Within HSE06 hybrid DFT, Mg2SeS (No. 115) is found to have a calculated band gap of 3.84 eV.
Within HSE06 hybrid DFT, Ba2ZnUO6 (No. 225) is found to have a calculated band gap of 3.60 eV.
Within r2SCAN meta-GGA, Be15Ge16AsP32 (No. 81) is found to have a calculated band gap of 0.00 eV.
Within HSE06 hybrid DFT, Cd3ZnSe4 (No. 215) is found to have a calculated band gap of 1.63 eV.